{"formula": "α-FeSi₂/Si(001) Schottky contact", "xc": "r2SCAN with HSE06 band edges", "n-type SBH [eV]": 0.703, "p-type SBH [eV]": 0.416, "experiment": "FeSi2 on Si: Schottky barrier for electrons = 0.68 eV (n-type Si)"}